formula; symmetry; theory; remark; result
Ca2Pd3O8; C2/m; r²SCAN; -; r2SCAN electronic dielectric constant 6.24
copper monofluorophosphate; P-1; HSE06+D3; -; calculated Eg 3.9 eV
NaCd2InS4; Pmn2_1; HSE; -; average volume per atom 26 Å³ per atom
Y2Zr2N3; R-3m; r²SCAN; the magnetic order is undecided; "maximum magnetic moment on an individual atom 0.04 Bohr magnetons; magnetization 0.03 T; magnitude of the spin polarisation P at the Fermi energy 32 %"
ZrTaC2; P4/mmm; r²SCAN; -; net magnetization 0.0 μB per atom
Ni5SnAs2; Immm; the Boltzmann equation for a metal (on r2SCAN's electron-phonon coupling, with PBEsol's spin-orbit correction); -; "electron mean free path λ at 300 K (r2SCAN, with any SOC correction) 5.2 nm; ρph(300 K) 29.73 μΩ-cm; electrical resistivity of a square nanowire 8 nm wide at 300 K (r2SCAN, with any SOC correction) 29.6 μΩ-cm; τ_Drude (300 K, r2SCAN, SOC-corrected where applicable) 9.9 fs; resistivity along the most resistive direction divided by that along the least resistive (r²SCAN, any spin-orbit correction included) 1.98; minimum over directions of the phonon-limited resistivity ρ at 300 K (r2SCAN, with SOC correction if any) 20.21 μΩ-cm"
CuInSnS4; Imma; phonons at Γ and the response to a field (r2SCAN); -; "static dielectric constant used in AMSET 14.1; ħω_po 32 meV"
K2Ca2Si2O7; P-31m; r²SCAN; -; "density 3.10 g/cm3; formation energy with respect to competing phases 11 meV per atom; atomisation energy per atom 5.65 eV per atom"